Simulation summary

Crystal	Method	Length of the breaking N-H bond in the transition state [Å]	ν‡ (magnitude of the imaginary frequency, fixed slab) [1/cm]	net Bader charge of the adsorbate at the transition state [e]	ZPE difference between transition state and initial state [eV]
reaction Hf(N(CH3)2)3(NH)* → Hf(N(CH3)2)3N* + H* on Hf/N-terminated HfN(100)	rev-vdW-DF2	1.53	1369	-1.37	-0.13